Computed values

Calculations on the gas-phase protolysis SiH2I2 + (CH3)2NNH2 → SiH2INHN(CH3)2 + HI with PW6B95-D3(BJ)//ωB97X-D3(BJ) (remark: the same calculation in ωB97M-V missed its lab check on activation energies) yield an activation enthalpy at 298 K (from separated reactants, singlet path) of 13.6 kJ/mol.